DFT results

- rhodium aluminide (Pm-3m, #221), freestanding [111]-oriented nanowire, 0.57 nm in diameter,, 10 atoms/cell, cell formula Al5Rh5, 300 K, I ∥ wire axis: PBEsol + non-self-consistent spin-orbit coupling on rescaled r2SCAN geometries (remark: not checked against measurements) ballistic conductance at E − EF = -0.2 eV 1.88 G₀, ballistic conductance at E − EF = -0.1 eV 1.88 G₀, ballistic conductance at E − EF = +0.1 eV 2.72 G₀, ballistic conductance at E − EF = +0.2 eV 2.71 G₀
- rhodium metal (Fm-3m, #225), freestanding [100]-oriented nanowire, 0.43 nm in diameter,, 4 atoms per unit cell, T = 300 K, transport along the wire axis: PBEsol on rescaled r2SCAN geometries (remark: not checked against measurements) G_ball 4.37 G₀, ballistic conductance per unit area 2.37 ×10¹⁵ S/m², ballistic conductance per unit area normalised by its bulk value 0.991, conductivity relative to bulk at the same constant relaxation time 0.404, relative contribution of the majority spin channel to the total ballistic conductance 31 %
- IrAl (Pm-3m, #221), freestanding [111]-oriented nanowire, 0.96 nm in diameter,, 28 atoms/cell, cell formula Al14Ir14, 300 K, I ∥ wire axis: RPBE on rescaled r2SCAN geometries (remark: not checked against measurements; functionals differ widely on its moments; the k-mesh may miscount a channel) ballistic conductance at E − EF = -0.2 eV 4.46 G₀, ballistic conductance at E − EF = -0.1 eV 5.81 G₀, ballistic conductance at E − EF = +0.1 eV 3.30 G₀, ballistic conductance at E − EF = +0.2 eV 4.65 G₀
- rhodium silicide (P2_13, #198), freestanding [111]-oriented nanowire, 0.64 nm in diameter,, 20 atoms/cell, cell formula Rh10Si10, 300 K, I ∥ wire axis: r2SCAN (remark: not checked against measurements) ballistic conductance at E − EF = -0.2 eV 2.40 G₀, ballistic conductance at E − EF = -0.1 eV 1.37 G₀, ballistic conductance at E − EF = +0.1 eV 1.17 G₀, ballistic conductance at E − EF = +0.2 eV 0.525 G₀
- titanium disilicide (Fddd, #70), freestanding [100]-oriented nanowire, 0.47 nm in diameter,, a < b < c setting, 6 atoms per wire unit cell, composition Ti2Si4, T = 300 K, transport along the wire axis: RPBE on rescaled r2SCAN geometries (remark: not checked against measurements; partly reconstructed from the ideal cut; another spin state competes; very sensitive to the Fermi level) ballistic conductance at E − EF = -0.2 eV 0.564 G₀, ballistic conductance at E − EF = -0.1 eV 0.858 G₀, ballistic conductance at E − EF = +0.1 eV 1.18 G₀, ballistic conductance at E − EF = +0.2 eV 0.918 G₀
- PtAl (P213), free-standing 0.95 nm diameter [100] nanowire, 24 atoms per repeat, as Al12Pt12, 300 K, current along the wire: PBEsol + non-self-consistent spin-orbit coupling on rescaled r2SCAN geometries (remark: not checked against measurements; very sensitive to the Fermi level) ballistic conductance at E − EF = -0.2 eV 3.30 G₀, ballistic conductance at E − EF = -0.1 eV 2.07 G₀, ballistic conductance at E − EF = +0.1 eV 4.08 G₀, ballistic conductance at E − EF = +0.2 eV 3.04 G₀